Simulation summary

r2SCAN+rVV10 run on Mg(SCN)2 [C2/m] (remark: without LO-TO splitting) finished: top zone-centre optical mode = 2191 cm-1
PET-OMAD, quasi-harmonic to first order, on a structure that the potential relaxed and DFT didn't run on Hf3AlN [No. 63] finished: MLIP-predicted c-axis CTE at 300 K = 10.5 ×10⁻⁶ K⁻¹
r2SCAN run on antifluorite Li2Te finished: Cv/V (298 K, harmonic, r²SCAN) = 1.62 MJ/(m³·K)
r2SCAN+rVV10 run on RbHg2PBr2 [No. 115] finished: mass per unit volume = 5.97 g/cm3, energy relative to competing phases = 75 meV per atom, cohesive energy (E_coh) = 2.24 eV atom⁻¹
HSE06 run on Na2WO4 [No. 15] finished: calculated bandgap = 5.47 eV
r2SCAN+rVV10 run on LiIn3P2S2 [P-4m2] finished: magnetic moment = 0.00 Bohr magnetons per atom
r2SCAN run on SiOS [No. 36] finished: ε∞ = 3.43
Boltzmann equation in PET-OMat, on a structure that the potential relaxed and DFT didn't run on HfNiGe [No. 216], temperature: 300 finished: MLIP-BTE fraction of phonon thermal conductivity arising from intermode tunneling at 300 K = 0.0 %, Γ_4ph/Γ_total of heat-carrying modes (300 K, BTE, ML potential) = 3 %, Λ50 at 300 K (phonon BTE, MLIP) = 120.9 nm
r2SCAN run on Ba(OH)F [No. 31] finished: E_f = -2.72 eV atom⁻¹
r2SCAN run on Cs2SrGeO4 [No. 31] finished: ε∞ = 2.90, wavenumber of the lowest optical phonon at the Γ point = -39 cm-1, maximum zone-center phonon frequency with LO-TO splitting = 792 cm-1
r2SCAN run on Ca7Mg5Te4O24 [No. 146] finished: E_f = -2.49 eV atom⁻¹
r2SCAN run on BaIr2P2 [No. 139] finished: solar-weighted absorptance of a planar surface = 56 %, localised surface plasmon Q factor (−ε1/ε2) for 633 nm light = 0.00, reflectance R at λ = 633 nm = 38 %, VLT of a 10 nm film = 40 %
r2SCAN run on ordered Hf0.5Ti0.5N [No. 166] finished: E_f = -1.89 eV atom⁻¹
r2SCAN run on Na2SrCdSb2 [No. 26] finished: volume per atom = 29.6 Å3/atom
r2SCAN run on Rb2SbSiF9 [No. 160] finished: magnetic moment = 0.00 Bohr magnetons per atom
r2SCAN run on BaMgHg [No. 129] finished: volume per atom = 32.5 Å3/atom
r2SCAN+rVV10 run on AcAuSb2 [No. 129] finished: magnetic moment = 0.00 Bohr magnetons per atom
r2SCAN+rVV10 run on Hg2NBr [No. 194] finished: smallest eigenvalue of the κL tensor at 300 K (r2SCAN-BTE) = 1.71 W/m-K, off-diagonal share of the phonon thermal conductivity at 300 K (r2SCAN including dispersion interactions) = 10 %, mean fractional phonon linewidth ⟨Γ/ω⟩ at T = 300 K from vdW-corrected r²SCAN = 6.1 %, ratio of maximum to minimum directional lattice thermal conductivity at 300 K from the Boltzmann transport equation with the r2SCAN functional = 1.71, cutoff MFP giving half of the total lattice thermal conductivity at 300 K by the BTE with the r2SCAN meta-GGA = 12.8 nm, Tr(κL)/3 of the isotopically pure material at 300 K (BTE, r2SCAN functional) = 2.15 W/m-K
HSE06 run on NaHg2TaF8 [No. 163] finished: calculated bandgap = 5.73 eV
r2SCAN+rVV10 run on Rb3YF6 [No. 225] finished: mass per unit volume = 3.56 g/cm3, energy relative to competing phases = 84 meV per atom, cohesive energy (E_coh) = 4.75 eV atom⁻¹
r2SCAN run on Li2TiSiO5 [No. 31] (remark: without LO-TO splitting) finished: top zone-centre optical mode = 1007 cm-1
HSE06 run on Li2BeSiS4 [No. 82] finished: volume per atom = 17.7 Å3/atom
r2SCAN run on LiAlOS [No. 129] finished: mass per unit volume = 2.40 g/cm3, energy relative to competing phases = 178 meV per atom, cohesive energy (E_coh) = 4.82 eV atom⁻¹
HSE06 run on CsHgBO3 [P213] finished: magnetic moment = 0.00 Bohr magnetons per atom
r2SCAN run on BaSrNF [No. 160] finished: volume per atom = 20.8 Å3/atom
phonons alone in r2SCAN, at 300 K run on LaY2Ag3 [No. 164] finished: electronic mean free path ℓ at T = 300 K calculated with r²SCAN = 4.7 nm
r2SCAN+rVV10 run on LaRh3Ga2 [No. 191] finished: volume per atom = 17.3 Å3/atom
r2SCAN run on Li2CaCu2As2 [No. 166] finished: ħω_p (r²SCAN) = 1.79 eV, r2SCAN resistivity of a square wire of width 8 nm at 300 K = 116.3 μΩ-cm, phonon-limited resistivity at 77 K from the Ziman formula (r2SCAN) = 9.87 μΩ-cm, temperature coefficient of the phonon-limited resistivity at 300 K in r2SCAN = 0.373 % per K, electron momentum relaxation time at 300 K (Drude model) = 23.5 fs, maximum-to-minimum directional resistivity ratio from the r²SCAN functional = 1.92
r2SCAN run on AgZnVO4 [I-4] finished: magnetic moment = 0.00 Bohr magnetons per atom
r2SCAN+rVV10 run on NaGeBr3 [No. 161] finished: mass per unit volume = 3.76 g/cm3, cohesive energy (E_coh) = 2.97 eV atom⁻¹
a calculation of effective masses (r2SCAN on HSE06's structure, without spin-orbit coupling) run on BaHfN2 [P4/nmm] finished: smallest principal effective mass of holes = 0.58 m_e, effective hole mass mh* along the direction of largest mass = 3.07 m_e, energy separation to the next band at the valence band maximum = 0.00 eV, smallest splitting between the lowest and next conduction bands near the conduction band minimum = 0.02 eV, minimum energy spacing between the highest and second-highest valence bands near the band edge = 0.00 eV
r2SCAN run on KNaCa2(CO3)2F2 [No. 164] finished: E_f = -2.48 eV atom⁻¹